## Mo<sub>2</sub>O<sub>2</sub>BrCl<sub>5</sub> (P2<sub>1</sub>, #4)
PBEsol+DMFT at 600 K results
magnetic ions' share of the states at the poorer edge of that gap: 65 %

## CrSn3P4 (P21)
the learned potential PET-OMATPES, at its own relaxed structure and not DFT's results
volume in a learned potential, at its own relaxed structure: 23.19 Å³ per atom
formation energy in a learned potential, at its own relaxed structures: -0.156 eV per atom
energy above rivals in a learned potential, at its own relaxed structures: 58 meV per atom

## La2V2Ge3 (Cmcm)
DFT-r2SCAN results
volume: 22.0 Å³/atom

## CaLa<sub>3</sub>Fe<sub>2</sub>Ti<sub>2</sub>P<sub>2</sub>N<sub>6</sub> (P4mm, #99)
DFT-r2SCAN results
formation energy: -1.40 eV/atom

## BaCoO2 (C2), (310) surface
DFT-r2SCAN results
remark: may be polar
surface energy: 0.73 J/m2

## CoHf<sub>2</sub>Se<sub>6</sub> (C2/m, #12)
r²SCAN+rVV10 results
density: 7.41 g/cm³
energy above competing phases: 34 meV/atom
cohesive energy: 4.96 eV/atom

## BaYAuTe<sub>3</sub> (Cmcm, #63)
r²SCAN+rVV10 results
formation energy: -1.45 eV/atom

## Sr<sub>2</sub>Al<sub>2</sub>TiO<sub>7</sub> (P-42<sub>1</sub>m, #113), (101) face
DFT-r2SCAN results
ionization energy: 5.85 eV